Calculated properties

With r2SCAN, we obtain for trigonal Cd2ZnSSe2 (P3m1) a formation energy of -0.8 eV per atom.
With HSE06, we obtain for the (001) face of monoclinic HfVO4 (P2_1/c) (9.7 Å thick film) an ionization energy of 6.9 eV.